Computed values

formula & space group & system & method & remark & result \\
\hline
NiRu & R$\bar{3}$m & (0001)-plane biaxial strain: +1.6% & DFT (LDA) & - & density of electronic states g(E) within roughly 0.2 eV on either side of the Fermi level 1.289 states/eV per atom; Fermi velocity averaged over the Fermi surface 3.870 10⁵ m/s; strain-induced change in total energy 11.19 meV atom⁻¹ \\
AlB$_3$N$_2$P$_2$ & P3m1 & biaxially strained by +2.4% in the (0001) plane, cell otherwise fixed & r2SCAN+D3(BJ) & - & density of electronic states g(E) within roughly 0.2 eV on either side of the Fermi level 0.173 states/eV per atom; mean biaxial stress (tension positive) 10.12 GPa \\
rutile WO$_2$ & P4$_2$/mnm & - & WC & - & density of electronic states g(E) within roughly 0.2 eV on either side of the Fermi level 0.276 states/eV per atom \\
Zr$_5$CAs$_4$ & R$\bar{3}$m & at 6 GPa & DFT-r2SCAN & - & density of electronic states g(E) within roughly 0.2 eV on either side of the Fermi level 0.392 states/eV per atom \\
Ag$_4$SrSb$_2$ & R$\bar{3}$m & - & PW91 & - & density of electronic states g(E) within roughly 0.2 eV on either side of the Fermi level 0.143 states/eV per atom \\
SnGe & Pmma & under +2.25% shear between [100] and [010] & PBE+D3(BJ) & doubtful & density of electronic states g(E) within roughly 0.2 eV on either side of the Fermi level 0.100 states/eV per atom \\
RuPd$_3$Pt$_2$Si$_3$ & Pm & -1.5% [100] uniaxial strain & DFT-r2SCAN & - & density of electronic states g(E) within roughly 0.2 eV on either side of the Fermi level 0.382 states/eV per atom; strain-induced change in total energy 1.406 meV atom⁻¹; σ (uniaxial, tension positive) -2.024 GPa \\
eta-Sn$_4$Au & Ccce & (010)-plane biaxial strain: +0.75% & DFT-r2SCAN & - & density of electronic states g(E) within roughly 0.2 eV on either side of the Fermi level 0.411 states/eV per atom; strain-induced change in total energy 0.894 meV atom⁻¹; mean biaxial stress (tension positive) 0.565 GPa \\